First-principles data

With HSE06@PBE, we obtain for Ca$_3$SbN (Pm-3m) (+2% uniaxial strain along [110]) a computed electronic band gap of 1.30 eV.

Calculations on Dy$_2$CF$_2$ (P-3m1) with DFT-HSE06 yield a magnetization M of 2.00 μB/atom.